Computed values

tetragonal CaMgTe2 (P4/mmm, No. 123) was studied in HSE06 (remark: doubtful: it includes the strain energy of another functional's geometry), where its mixing enthalpy with respect to Fm-3m CaTe and Fm-3m MgTe equals 55.99 meV/atom.